β-Si₃N₄(0001) surface terminated with 6.0 NH₂ and 6.0 NH per nm², band of the Si-N stretch of NH2 bonded to Si (mixed with the motion of the slab's own bonds; 2 modes per cell) at the reacting site before the step N-H* + SiMe2(NMe2)2 → N-SiMe2(NMe2)* + HNMe2, 1.5 nm² per periodic cell | r2SCAN+rVV10 (remark: such values missed their lab check in r2SCAN+rVV10) | harmonic wavenumber (intensity-weighted mean) 837 cm-1 | harmonic wavenumber with D in place of H 795 cm-1
diamond cubic elemental silicon (Fd-3m, no. 227), Cᵢ center, charge -1, Cs symmetry, local vibrational mode: the highest of 2 | RPBE at r2SCAN's lattice | harmonic wavenumber (64-site cell, one k-point) 995 cm-1
gaseous AsHBr2⁻, doublet, anion of: dibromoarsine | ωB97X-D3(BJ) | harmonic wavenumber (mode 1 of 6 in ascending order) 36 cm-1 | harmonic wavenumber (mode 2 of 6 in ascending order) 94 cm-1 | harmonic wavenumber (mode 3 of 6 in ascending order) 154 cm-1 | harmonic wavenumber (mode 4 of 6 in ascending order) 157 cm-1 | harmonic wavenumber (mode 5 of 6 in ascending order) 826 cm-1 | harmonic wavenumber (mode 6 of 6 in ascending order) 2278 cm-1
α-cristobalite SiO₂(101) surface with 4.9 single silanol groups per nm², band of the rock of CH3 bonded to N (mixed with the antisymmetric deformation of CH3 bonded to N; the highest in wavenumber of 3 such; 2 modes per cell) at the reacting site before the step O-Hf(C5H5)(NMe2)2* → O-HfH(C5H5)(NMe2)* + MeN=CH2 (earlier: HfCp(NMe2)3 binds at O-H and loses NMe2 as HNMe2), 1.6 nm² per periodic cell | PBEsol (remark: such values missed their lab check in r2SCAN+rVV10) | harmonic wavenumber (intensity-weighted mean) 1233 cm-1
OH-terminated α-Al₂O₃(0001) with 15.3 bridging OH nm⁻², gain peak (mostly the antisymmetric C-H stretch of CH3 bonded to C; the higher in wavenumber of 2 such) in the infrared difference spectrum (after less before, reacting groups only, field normal to the surface, 20 cm-1 line width) of the step O-H* + Hf(MeCp)2Me(OMe) → O-Hf(MeCp)2(OMe)* + CH4, 1.4 nm² per periodic cell | r2SCAN+rVV10 (remark: such values missed their lab check in r2SCAN+rVV10; the product may have lower forms) | harmonic wavenumber 3079 cm-1
wurtzite AlN (P63mc), Hf on Al's site next to interstitial N, charge -2, Cs symmetry, local vibrational mode: the 2nd highest of 3, mostly of atoms other than the defect's N | PBEsol at r2SCAN's lattice | harmonic wavenumber (72-site cell, one k-point) 998 cm-1
hydroxylated bixbyite In₂O₃(111) slab carrying 3.4 bridge-bonded OH per nm², band of the O-H stretch of OH bonded to two In (one mode per cell) at the reacting site before the step O-H* + SiMe3(NMe2) → O-SiMe3* + HNMe2, 1.8 nm² per periodic cell | rev-vdW-DF2 (remark: such values missed their lab check in r2SCAN+rVV10) | harmonic wavenumber 3669 cm-1
monoclinic HfO2 (P21/c), C on O's site next to Y on Hf's site, charge +3, at a 3-fold site of O, C1 symmetry, local vibrational mode: the highest of 2, mainly a stretch of O-C | PBEsol at r2SCAN's lattice (remark: its lab check passed, but had no case like this) | harmonic wavenumber 1382 cm-1
Si₀.₅Ge₀.₅(100)-(2×1):H (one H bonded to each dimer atom), band of the Ge-H stretch of GeH bonded to Ge and two Si (one mode per cell) at the reacting site after the step Si-H* + HfCl4 → Si-HfCl3* + HCl, 1.2 nm² per periodic cell | rev-vdW-DF2 (remark: one random arrangement of the alloy; the product may have lower forms) | harmonic wavenumber 1998 cm-1
4H-carborundum, C_{Si}–Cl_{C} center, 4H polytype, charge +3, Cs symmetry, local vibrational mode: the 2nd highest of 4 | RPBE at r2SCAN's lattice (remark: may lie within the host's longitudinal optical band) | harmonic wavenumber 997 cm-1
disilicon dinitride oxide (Si₂N₂O) (Cmc2₁, no. 36), C_{N}–C_{N} center, charge +2, C1 symmetry, local vibrational mode: the 2nd highest of 2, mainly a stretch of Si-C, in a phonon gap | HSE06 at r2SCAN's lattice (remark: its lab check passed, but had no case like this; the structure may be metastable in r2SCAN; may lie within the host's longitudinal optical band) | harmonic wavenumber 798 cm-1
gaseous Sn(SH)⁺, singlet, cation of: (sulfanyl)tin | ωB97X-D3(BJ) | harmonic wavenumber (mode 1 of 3 in ascending order) 416 cm-1 | harmonic wavenumber (mode 2 of 3 in ascending order) 570 cm-1 | harmonic wavenumber (mode 3 of 3 in ascending order) 2682 cm-1
wurtzite zinc monoxide (P6₃mc, no. 186), Cu_{Zn}–F_{O} center, charge +1, Cs symmetry, local vibrational mode: the highest of 2, in a phonon gap | r2SCAN (remark: its lab check passed, but had no case like this) | harmonic wavenumber 295 cm-1
monoclinic zirconium(IV) oxide (P2₁/c, no. 14), Al_{Zr}–Hᵢ center, charge 0, C1 symmetry, local vibrational mode: the 2nd highest of 2, a bend or wag of H across its bond to O | r2SCAN | harmonic wavenumber 964 cm-1 | harmonic wavenumber (72-site cell, one k-point) 959 cm-1 | harmonic wavenumber (¹⁸O in place of ¹⁶O at an O 0.97 Å from the defect's H) 963 cm-1